Computed values

optB88-vdW on rev-vdW-DF2 geometries gives an ordered monolayer of the phosphonic acid C18H39O3P (R-PO(OH)2 → RPO3H* + H*, R = octadecyl, H* on a surface anion) on adsorbate-free α-Al2O3(0001) (coverage 3.41 molecules nm⁻², 2 per surface cell) (remark: this kind of calculation missed its lab check; such changes were mostly too negative; protons moved, so the layer isn't quite the equation's product; includes a rearrangement of the surface) a work function shift relative to the uncoated surface, from the vacuum potential step in the absence of band bending of -0.06 eV.
optB88-vdW on rev-vdW-DF2 geometries gives an ordered monolayer of the amine C12H27N (R-NH2 → RNH2*, R = dodecyl) on adsorbate-free W(110) surface (coverage 4.72 molecules nm⁻², 1 per surface cell) (remark: this kind of calculation missed its lab check; such changes were mostly too negative; noisy by about 0.05 eV) a work function change upon coating of -2.96 eV.
BEEF-vdW on rev-vdW-DF2 geometries gives an ordered monolayer of the carboxylic acid C11H5F17O2 (R-COOH → RCOO* + H*, R = 1H,1H,2H,2H-perfluorodecyl, H* on a surface anion) on bare (-111) surface of the monoclinic polymorph of ZrO2 (coverage 3.38 molecules nm⁻², 3 per surface cell) (remark: this kind of calculation missed its lab check; such changes were mostly too negative) a work function shift relative to the uncoated surface, from the vacuum potential step in the absence of band bending of -0.05 eV.
BEEF-vdW on rev-vdW-DF2 geometries gives an ordered monolayer of the carboxylic acid C19H38O2 (R-COOH → RCOO* + ½ H2, R = octadecyl) on adsorbate-free Cu(100) surface (coverage 3.94 molecules nm⁻², 1 per surface cell) (remark: this kind of calculation missed its lab check; such changes were mostly too negative) a work function change upon coating of -0.70 eV.
r²SCAN+rVV10 on rev-vdW-DF2 geometries predicts that an ordered monolayer of the alkyne C6H10 (R-C≡CH → RCC* + ½ H2, R = butyl) on adsorbate-free Mo(110) surface (coverage 3.58 molecules nm⁻², 1 per surface cell) (remark: this kind of calculation missed its lab check; such changes were mostly too negative) has a work function change upon coating of -0.92 eV.
optB88-vdW on rev-vdW-DF2 geometries predicts that an ordered monolayer of the phosphonic acid C11H26NO3P (R-PO(OH)2 → RPO3H* + H*, R = 11-aminoundecyl, H* on a surface anion) on bare (-111) surface of the monoclinic polymorph of HfO2 (coverage 4.58 molecules nm⁻², 2 per surface cell) (remark: this kind of calculation missed its lab check; such changes were mostly too negative; a proton has passed between the heads, so the equation gives their average form) has a work function shift relative to the uncoated surface, from the vacuum potential step in the absence of band bending of -1.84 eV.
rev-vdW-DF2 gives an ordered monolayer of the carboxylic acid C12H24O2 (R-COOH → RCOO* + H*, R = undecyl, H* on a surface anion) on bare (111)-oriented Cu2O surface (coverage 4.84 molecules nm⁻², 3 per surface cell) (remark: this kind of calculation missed its lab check; such changes were mostly too negative; a non-stoichiometric surface may be more stable; not every molecule is bonded to the surface; protons moved, so the layer isn't quite the equation's product; includes a rearrangement of the surface) a work function shift relative to the uncoated surface, from the vacuum potential step in the absence of band bending of -1.46 eV.
optB88-vdW on rev-vdW-DF2 geometries gives an ordered monolayer of the aminosilane C14H16F17NSi (O-H* + R-SiMe2(NMe2) → O-SiMe2R* + HNMe2, R = 1H,1H,2H,2H-perfluorodecyl) on α-quartz SiO2(0001) with 9.7 geminal silanols per nm² (1.95 molecules per nm², 2 per cell) (remark: this kind of calculation missed its lab check; such changes were mostly too negative) a work function shift relative to the uncoated surface, from the vacuum potential step in the absence of band bending of -0.22 eV.
BEEF-vdW on rev-vdW-DF2 geometries predicts that an ordered monolayer of the phosphonic acid C8H19O3P (R-PO(OH)2 → RPO3* + H2, R = octyl) on adsorbate-free Ru(0001) surface (coverage 3.17 molecules nm⁻², 1 per surface cell) (remark: this kind of calculation missed its lab check; such changes were mostly too negative) has a work function change upon coating of -0.76 eV.
rev-vdW-DF2 predicts that an ordered monolayer of the phosphonic acid C11H25O3P (R-PO(OH)2 → RPO3H* + ½ H2, R = undecyl) on bare (100)-oriented TiN surface (coverage 3.2 molecules nm⁻², 2 per surface cell) (remark: this kind of calculation missed its lab check; such changes were mostly too negative) has a work function change upon coating of 0.32 eV.
BEEF-vdW on rev-vdW-DF2 geometries gives an ordered monolayer of the thiol C11H24S (R-SH → RS* + ½ H2, R = undecyl) on bare Co(0001) (5.44 molecules per nm², 2 per cell) (remark: this kind of calculation missed its lab check; such changes were mostly too negative) a work function change upon coating of -1.53 eV.
r²SCAN+rVV10 on rev-vdW-DF2 geometries predicts that an ordered monolayer of the silanetriol C10H7F17O3Si (O-H* + R-Si(OH)3 → O-Si(OH)2R* + H2O, R = 1H,1H,2H,2H-perfluorodecyl) on β-Si3N4(0001) surface with 6.0 OH/nm² and 6.0 NH/nm² (coverage 2 molecules nm⁻², 1 per surface cell) (remark: this kind of calculation missed its lab check; such changes were mostly too negative; the silanes aren't cross-linked) has a work function shift relative to the uncoated surface, from the vacuum potential step in the absence of band bending of -1.11 eV.
r²SCAN+rVV10 on rev-vdW-DF2 geometries predicts that an ordered monolayer of the thiol C2H6S (R-SH → RS* + H*, R = ethyl, H* on a surface anion) on bare (001) surface of the monoclinic polymorph of WO3 (coverage 3.69 molecules nm⁻², 2 per surface cell) (remark: this kind of calculation missed its lab check; such changes were mostly too negative; protons moved, so the layer isn't quite the equation's product) has a work function shift relative to the uncoated surface, from the vacuum potential step in the absence of band bending of -1.98 eV.